Relaxed structures from a DFT study of F on N's site at the perfect basal screw dislocation in GaN (P63mc)

They can include metastable forms and reference structures, such as a clean host or a free molecule. Learned potentials proposed many of the starting structures, and made any amorphous part.

The defect in the perfect supercell (FGa288N287, charge +2), relaxed in r2SCAN:
576
Lattice="16.5425 -15.5511 0 16.5425 15.5511 0 0 0 12.7345" pbc="T T T"
N 14.708 -11.004 -0.001
N 20.217 -11.005 -0.001
N 12.871 -8.416 -0.001
N 18.38 -8.417 0
N 23.891 -8.418 -0.001
Ga 14.707 -7.771 -0.001
N 9.196 -5.827 -0.001
N 14.708 -5.823 -0.001
N 20.218 -5.823 -0.001
N 25.729 -5.827 -0.001
Ga 12.871 -5.183 -0.001
N 7.356 -3.237 -0.001
N 12.869 -3.232 -0.001
N 18.381 -3.229 -0.001
N 23.893 -3.234 -0.001
Ga 14.707 -2.591 -0.001
Ga 20.218 -2.59 -0.001
N 3.684 -0.652 0.005
N 9.193 -0.644 0
N 14.706 -0.638 -0.001
N 20.22 -0.638 -0.001
Ga 7.365 -0.004 -0.001
Ga 12.87 -0.002 -0.001
Ga 18.381 0.001 -0.001
N 23.898 1.95 -0.001
N 12.866 1.952 -0.001
N 18.382 1.955 -0.001
Ga 3.701 2.613 -0.001
Ga 14.705 2.589 -0.001
Ga 20.22 2.589 -0.001
N 9.187 4.54 -0.001
N 14.703 4.546 0
N 20.221 4.546 -0.001
N 25.738 4.54 -0.001
Ga 18.382 5.179 -0.001
N 18.383 7.143 -0.001
N 15.624 -13.602 1.59
Ga 17.462 -12.958 1.59
N 11.953 -11.011 1.591
N 17.462 -11.024 1.591
Ga 15.624 -10.359 1.591
Ga 21.142 -10.357 1.591
N 10.115 -8.418 1.591
N 15.627 -8.416 1.591
N 21.135 -8.414 1.591
Ga 11.951 -7.774 1.591
Ga 17.463 -7.767 1.591
Ga 22.975 -7.774 1.591
N 6.44 -5.827 1.591
N 11.952 -5.824 1.591
N 17.463 -5.821 1.591
N 22.973 -5.824 1.591
Ga 10.116 -5.188 1.591
Ga 15.626 -5.179 1.591
Ga 21.136 -5.182 1.591
Ga 26.643 -5.191 1.591
N 4.598 -3.237 1.59
N 10.113 -3.235 1.591
N 15.625 -3.23 1.591
N 21.137 -3.231 1.591
N 26.65 -3.235 1.591
Ga 6.449 -2.601 1.591
Ga 11.953 -2.594 1.591
Ga 17.463 -2.589 1.591
Ga 22.973 -2.594 1.591
Ga 28.479 -2.602 1.59
F 0.922 -0.623 1.59
N 6.432 -0.645 1.591
N 11.95 -0.641 1.591
N 17.463 -0.637 1.591
N 22.977 -0.641 1.591
N 28.493 -0.645 1.59
Ga 4.618 0.011 1.59
Ga 10.116 -0.004 1.591
Ga 15.625 0 1.591
Ga 21.137 -0.001 1.591
Ga 26.641 -0.004 1.591
Ga 31.917 0.076 1.589
N 10.108 1.949 1.591
N 26.656 1.948 1.591
N 4.594 1.952 1.59
N 15.624 1.955 1.591
N 21.14 1.954 1.591
Ga 6.447 2.595 1.591
Ga 11.948 2.588 1.591
Ga 17.462 2.59 1.591
Ga 22.977 2.588 1.591
Ga 28.485 2.593 1.59
N 6.43 4.542 1.591
N 11.944 4.542 1.591
N 17.462 4.549 1.591
N 22.981 4.542 1.591
Ga 10.107 5.179 1.591
Ga 15.623 5.179 1.591
Ga 21.143 5.176 1.591
Ga 26.653 5.181 1.591
N 10.105 7.132 1.591
N 15.623 7.143 1.591
N 21.144 7.134 1.591
Ga 11.941 7.766 1.591
Ga 17.462 7.765 1.591
Ga 22.985 7.766 1.591
N 11.943 9.724 1.591
N 17.462 9.753 1.59
Ga 15.591 10.315 1.59
Ga 21.152 10.351 1.591
N 15.608 12.316 1.59
Ga 17.462 12.629 1.59
N 18.381 -13.601 3.183
Ga 14.692 -12.937 3.202
N 14.708 -11.004 3.182
N 20.217 -11.005 3.182
Ga 12.863 -10.362 3.183
Ga 18.381 -10.358 3.182
N 12.871 -8.416 3.182
N 18.38 -8.416 3.181
N 23.891 -8.418 3.183
Ga 9.197 -7.78 3.183
Ga 14.707 -7.771 3.183
Ga 20.219 -7.771 3.183
N 9.196 -5.827 3.182
N 14.708 -5.823 3.182
N 20.218 -5.823 3.183
N 25.729 -5.827 3.183
Ga 7.363 -5.193 3.183
Ga 12.871 -5.183 3.183
Ga 18.381 -5.179 3.183
Ga 23.89 -5.186 3.183
N 7.356 -3.237 3.182
N 12.869 -3.232 3.183
N 18.381 -3.229 3.183
N 23.893 -3.234 3.182
N 29.406 -3.236 3.182
Ga 3.699 -2.615 3.184
Ga 9.2 -2.598 3.183
Ga 14.707 -2.591 3.183
Ga 20.218 -2.59 3.183
Ga 25.727 -2.598 3.183
N 3.685 -0.653 3.176
N 31.249 -0.652 3.191
N 9.193 -0.644 3.182
N 14.706 -0.638 3.183
N 20.22 -0.638 3.182
N 25.734 -0.644 3.183
Ga 7.365 -0.003 3.182
Ga 12.87 -0.002 3.183
Ga 18.381 0.001 3.183
Ga 23.891 -0.003 3.183
Ga 29.368 -0.002 3.198
N 7.35 1.947 3.183
N 23.898 1.95 3.182
N 29.414 1.945 3.182
N 12.866 1.952 3.183
N 18.382 1.955 3.182
Ga 3.701 2.614 3.182
Ga 9.195 2.589 3.183
Ga 14.705 2.589 3.182
Ga 20.22 2.589 3.183
Ga 25.732 2.589 3.183
N 9.187 4.54 3.183
N 14.703 4.546 3.182
N 20.221 4.546 3.183
N 25.738 4.54 3.182
Ga 7.353 5.184 3.183
Ga 12.863 5.176 3.183
Ga 18.382 5.179 3.183
Ga 23.899 5.178 3.183
N 12.861 7.133 3.183
N 18.383 7.143 3.182
N 23.901 7.133 3.183
Ga 9.186 7.771 3.183
Ga 14.697 7.759 3.187
Ga 20.229 7.759 3.184
N 14.696 9.722 3.189
N 20.23 9.723 3.184
Ga 18.398 10.315 3.208
Ga 12.851 10.354 3.185
N 18.39 12.316 3.194
Ga 14.689 12.936 3.198
Ga 1.964 0.076 3.394
N 15.625 -13.599 4.774
Ga 17.45 -12.937 4.793
N 11.953 -11.01 4.774
N 17.463 -11.005 4.773
Ga 15.622 -10.356 4.778
Ga 21.14 -10.361 4.778
N 10.115 -8.418 4.774
N 15.626 -8.413 4.774
N 21.135 -8.416 4.774
Ga 11.951 -7.775 4.775
Ga 17.463 -7.769 4.775
Ga 22.974 -7.775 4.775
N 6.44 -5.827 4.775
N 11.952 -5.825 4.774
N 17.463 -5.822 4.774
N 22.973 -5.825 4.774
Ga 10.116 -5.188 4.775
Ga 15.626 -5.181 4.774
Ga 21.136 -5.182 4.775
Ga 26.643 -5.192 4.776
N 4.598 -3.236 4.775
N 10.113 -3.235 4.774
N 15.625 -3.23 4.774
N 21.137 -3.231 4.774
N 26.648 -3.237 4.774
Ga 6.447 -2.605 4.776
Ga 11.953 -2.594 4.774
Ga 17.463 -2.59 4.774
Ga 22.973 -2.594 4.775
Ga 28.479 -2.605 4.779
N 0.91 -0.653 4.775
N 6.442 -0.649 4.774
N 11.949 -0.641 4.774
N 17.463 -0.637 4.774
N 22.977 -0.641 4.774
N 28.486 -0.649 4.781
Ga 4.633 -0.003 4.797
Ga 10.115 -0.004 4.774
Ga 15.625 0 4.774
Ga 21.137 -0.001 4.774
Ga 26.64 -0.004 4.778
Ga 32.155 0.011 4.788
N 4.592 1.944 4.772
N 10.107 1.949 4.774
N 26.655 1.947 4.774
N 15.624 1.954 4.774
N 21.14 1.953 4.774
Ga 6.442 2.593 4.776
Ga 11.948 2.588 4.775
Ga 17.463 2.59 4.774
Ga 22.977 2.588 4.774
Ga 28.484 2.593 4.778
N 6.429 4.54 4.774
N 11.944 4.542 4.775
N 17.463 4.547 4.774
N 22.98 4.542 4.774
Ga 10.107 5.179 4.775
Ga 15.622 5.175 4.776
Ga 21.142 5.176 4.776
Ga 26.653 5.181 4.775
N 10.105 7.132 4.775
N 15.622 7.134 4.776
N 21.143 7.133 4.776
Ga 11.941 7.766 4.776
Ga 17.46 7.758 4.78
Ga 22.984 7.767 4.775
N 11.942 9.723 4.776
N 17.459 9.722 4.782
Ga 15.618 10.35 4.78
Ga 21.152 10.354 4.781
N 15.623 12.314 4.774
Ga 17.453 12.935 4.789
N 18.38 -13.607 6.364
Ga 14.697 -12.954 6.372
N 14.708 -11.009 6.366
N 20.217 -11.011 6.365
Ga 12.866 -10.365 6.367
Ga 18.384 -10.359 6.369
N 12.871 -8.417 6.366
N 18.38 -8.415 6.366
N 23.89 -8.419 6.366
Ga 9.197 -7.781 6.366
Ga 14.706 -7.771 6.367
Ga 20.219 -7.771 6.367
N 9.197 -5.827 6.366
N 14.708 -5.823 6.366
N 20.218 -5.823 6.366
N 25.728 -5.828 6.367
Ga 7.363 -5.193 6.368
Ga 12.871 -5.183 6.366
Ga 18.381 -5.18 6.366
Ga 23.89 -5.187 6.367
N 7.356 -3.237 6.367
N 12.869 -3.232 6.366
N 18.381 -3.23 6.366
N 23.892 -3.234 6.366
N 29.408 -3.238 6.366
Ga 3.683 -2.605 6.369
Ga 9.199 -2.598 6.367
Ga 14.707 -2.591 6.366
Ga 20.218 -2.591 6.366
Ga 25.726 -2.598 6.367
N 3.674 -0.646 6.364
N 9.194 -0.644 6.366
N 14.706 -0.639 6.366
N 20.22 -0.639 6.366
N 25.732 -0.645 6.367
N 31.247 -0.646 6.363
Ga 1.844 -0.003 6.397
Ga 7.365 -0.005 6.37
Ga 12.87 -0.002 6.366
Ga 18.381 0 6.366
Ga 23.891 -0.003 6.367
Ga 29.401 -0.003 6.37
N 7.35 1.946 6.366
N 23.898 1.95 6.366
N 29.411 1.947 6.365
N 12.866 1.951 6.366
N 18.382 1.954 6.366
Ga 3.68 2.595 6.369
Ga 9.193 2.588 6.367
Ga 14.705 2.588 6.367
Ga 20.22 2.588 6.366
Ga 25.732 2.589 6.367
N 9.186 4.54 6.366
N 14.703 4.543 6.367
N 20.221 4.543 6.366
N 25.738 4.54 6.366
Ga 7.352 5.182 6.367
Ga 12.864 5.177 6.367
Ga 18.383 5.175 6.367
Ga 23.899 5.178 6.366
N 12.863 7.133 6.366
N 18.384 7.134 6.367
N 23.901 7.133 6.367
Ga 9.186 7.77 6.367
Ga 14.699 7.764 6.368
Ga 20.224 7.765 6.367
N 14.701 9.723 6.367
N 20.222 9.725 6.366
Ga 12.859 10.356 6.368
Ga 18.386 10.351 6.373
N 18.383 12.314 6.365
Ga 14.695 12.947 6.371
N 15.625 -13.604 7.957
Ga 17.458 -12.954 7.957
N 11.952 -11.011 7.958
N 17.463 -11.01 7.958
Ga 15.624 -10.361 7.958
Ga 21.139 -10.366 7.958
N 10.115 -8.419 7.958
N 15.626 -8.416 7.958
N 21.135 -8.418 7.958
Ga 11.951 -7.776 7.958
Ga 17.462 -7.77 7.958
Ga 22.973 -7.777 7.958
N 6.438 -5.828 7.958
N 11.953 -5.825 7.958
N 17.463 -5.822 7.958
N 22.973 -5.826 7.958
Ga 10.117 -5.188 7.958
Ga 15.626 -5.18 7.958
Ga 21.136 -5.182 7.958
Ga 26.645 -5.191 7.958
N 4.598 -3.237 7.957
N 10.113 -3.235 7.958
N 15.625 -3.23 7.958
N 21.136 -3.232 7.958
N 26.65 -3.237 7.958
Ga 6.442 -2.601 7.958
Ga 11.953 -2.594 7.958
Ga 17.463 -2.59 7.958
Ga 22.972 -2.594 7.958
Ga 28.482 -2.601 7.958
N 0.909 -0.654 7.957
N 6.434 -0.646 7.958
N 11.95 -0.641 7.958
N 17.463 -0.638 7.958
N 22.976 -0.642 7.958
N 28.49 -0.646 7.957
Ga 4.606 -0.004 7.958
Ga 10.116 -0.004 7.958
Ga 15.625 -0.001 7.958
Ga 21.137 -0.002 7.958
Ga 26.646 -0.004 7.958
Ga 32.155 -0.002 7.957
N 4.593 1.945 7.958
N 10.107 1.948 7.958
N 26.655 1.948 7.958
N 15.624 1.953 7.958
N 21.14 1.952 7.958
Ga 6.437 2.59 7.958
Ga 11.948 2.587 7.958
Ga 17.462 2.588 7.958
Ga 22.977 2.588 7.958
Ga 28.486 2.591 7.957
N 6.43 4.539 7.958
N 11.944 4.541 7.958
N 17.462 4.544 7.958
N 22.98 4.542 7.958
Ga 10.107 5.178 7.958
Ga 15.623 5.176 7.958
Ga 21.142 5.177 7.958
Ga 26.654 5.181 7.958
N 10.105 7.132 7.958
N 15.623 7.134 7.958
N 21.142 7.133 7.958
Ga 11.942 7.767 7.958
Ga 17.461 7.763 7.958
Ga 22.983 7.767 7.958
N 11.943 9.723 7.958
N 17.46 9.724 7.958
Ga 15.62 10.353 7.958
Ga 21.147 10.355 7.958
N 15.622 12.313 7.957
Ga 17.458 12.939 7.957
Ga 14.697 -12.954 9.542
N 14.708 -11.009 9.55
Ga 12.866 -10.365 9.549
Ga 18.384 -10.36 9.547
N 12.871 -8.417 9.55
N 18.38 -8.415 9.55
N 23.89 -8.419 9.55
Ga 9.197 -7.781 9.549
Ga 14.706 -7.771 9.549
Ga 20.219 -7.772 9.549
N 9.197 -5.827 9.55
N 14.708 -5.823 9.55
N 20.218 -5.823 9.55
N 25.728 -5.828 9.549
Ga 7.363 -5.193 9.548
Ga 12.871 -5.184 9.55
Ga 18.381 -5.18 9.55
Ga 23.89 -5.187 9.549
N 7.356 -3.237 9.549
N 12.869 -3.232 9.55
N 23.892 -3.234 9.55
N 29.408 -3.238 9.549
Ga 3.683 -2.605 9.546
Ga 9.199 -2.598 9.549
Ga 20.218 -2.591 9.55
Ga 25.726 -2.598 9.548
N 9.194 -0.644 9.55
N 25.732 -0.645 9.548
Ga 1.844 -0.003 9.518
Ga 7.365 -0.005 9.546
Ga 23.891 -0.003 9.549
Ga 29.401 -0.003 9.544
N 7.35 1.946 9.55
N 23.898 1.95 9.55
N 29.411 1.947 9.549
N 12.865 1.951 9.55
Ga 3.68 2.594 9.547
Ga 9.193 2.588 9.549
Ga 14.705 2.588 9.55
Ga 20.22 2.588 9.55
Ga 25.732 2.589 9.549
N 9.186 4.54 9.55
N 14.703 4.543 9.55
N 20.222 4.543 9.549
N 25.738 4.54 9.55
Ga 7.352 5.182 9.549
Ga 12.864 5.177 9.55
Ga 18.383 5.175 9.549
Ga 23.899 5.178 9.549
N 12.863 7.133 9.55
N 18.384 7.134 9.548
N 23.901 7.133 9.549
Ga 9.186 7.77 9.549
Ga 14.699 7.764 9.547
Ga 20.224 7.764 9.548
N 14.701 9.723 9.549
N 20.222 9.724 9.549
Ga 12.859 10.356 9.548
Ga 18.386 10.351 9.543
N 18.383 12.314 9.549
Ga 14.695 12.948 9.544
N 18.379 -13.607 9.551
N 20.217 -11.011 9.55
N 18.381 -3.23 9.55
Ga 14.707 -2.591 9.55
N 3.674 -0.646 9.552
N 14.706 -0.639 9.55
N 20.22 -0.639 9.55
N 31.247 -0.646 9.551
Ga 12.87 -0.002 9.55
Ga 18.381 0 9.55
N 18.382 1.954 9.55
N 15.625 -13.599 11.14
Ga 17.45 -12.937 11.123
N 11.953 -11.01 11.142
N 17.463 -11.005 11.142
Ga 15.622 -10.356 11.137
Ga 21.14 -10.361 11.138
N 10.115 -8.418 11.142
N 15.626 -8.414 11.142
N 21.135 -8.416 11.142
Ga 11.951 -7.775 11.141
Ga 17.463 -7.77 11.141
Ga 22.974 -7.775 11.141
N 6.44 -5.827 11.141
N 11.952 -5.825 11.142
N 17.463 -5.822 11.142
N 22.973 -5.825 11.142
Ga 10.116 -5.188 11.141
Ga 15.626 -5.181 11.142
Ga 21.136 -5.182 11.141
Ga 26.643 -5.192 11.14
N 4.599 -3.236 11.14
N 10.113 -3.235 11.141
N 15.625 -3.23 11.142
N 21.137 -3.231 11.142
N 26.648 -3.237 11.141
Ga 6.448 -2.605 11.139
Ga 11.953 -2.594 11.142
Ga 17.463 -2.59 11.142
Ga 22.973 -2.594 11.141
Ga 28.479 -2.605 11.136
N 0.909 -0.653 11.139
N 6.442 -0.649 11.142
N 11.949 -0.641 11.142
N 17.463 -0.637 11.142
N 22.977 -0.641 11.142
N 28.486 -0.649 11.133
Ga 4.632 -0.003 11.119
Ga 10.115 -0.004 11.142
Ga 15.625 0 11.142
Ga 21.137 -0.001 11.142
Ga 26.639 -0.004 11.137
Ga 32.154 0.011 11.126
N 4.592 1.944 11.143
N 10.108 1.949 11.141
N 26.655 1.947 11.142
N 15.624 1.954 11.142
N 21.14 1.953 11.142
Ga 6.442 2.592 11.14
Ga 11.948 2.587 11.141
Ga 17.463 2.589 11.142
Ga 22.977 2.588 11.141
Ga 28.485 2.593 11.137
N 6.429 4.54 11.142
N 11.944 4.542 11.141
N 17.463 4.547 11.142
N 22.98 4.542 11.142
Ga 10.107 5.179 11.141
Ga 15.622 5.175 11.14
Ga 21.142 5.176 11.14
Ga 26.654 5.181 11.141
N 10.104 7.132 11.141
N 15.622 7.134 11.14
N 21.143 7.133 11.14
Ga 11.941 7.766 11.14
Ga 17.46 7.757 11.136
Ga 22.984 7.767 11.14
N 11.942 9.723 11.14
N 17.459 9.722 11.133
Ga 15.618 10.35 11.135
Ga 21.152 10.354 11.134
N 15.623 12.314 11.141
Ga 17.453 12.935 11.125
Ga 1.961 0.074 12.524
N 18.381 -13.602 12.732
Ga 14.692 -12.937 12.713
Ga 12.863 -10.362 12.733
Ga 18.381 -10.359 12.733
Ga 9.197 -7.78 12.733
Ga 20.219 -7.771 12.733
Ga 7.363 -5.193 12.733
Ga 18.381 -5.179 12.733
Ga 23.89 -5.186 12.733
N 29.406 -3.236 12.733
Ga 3.7 -2.615 12.731
Ga 9.2 -2.598 12.733
Ga 25.727 -2.598 12.732
N 31.248 -0.653 12.722
N 25.734 -0.644 12.733
Ga 23.891 -0.003 12.733
Ga 29.367 -0.002 12.716
N 7.35 1.947 12.733
N 29.414 1.945 12.733
Ga 9.195 2.589 12.733
Ga 25.732 2.589 12.733
Ga 7.353 5.184 12.732
Ga 12.863 5.176 12.733
Ga 23.899 5.178 12.733
N 12.862 7.133 12.733
N 23.901 7.133 12.733
Ga 9.186 7.771 12.733
Ga 14.697 7.758 12.728
Ga 20.229 7.758 12.732
N 14.696 9.722 12.727
N 20.23 9.722 12.731
Ga 18.398 10.314 12.707
Ga 12.851 10.354 12.73
N 18.39 12.316 12.719
Ga 14.689 12.936 12.717
